First-principles data

At the HSE06 level, a (110)-oriented EuTiO3Cl surface [#12] (10.7 Å slab) (remark: doubtful) shows a computed bandgap of 2.68 eV.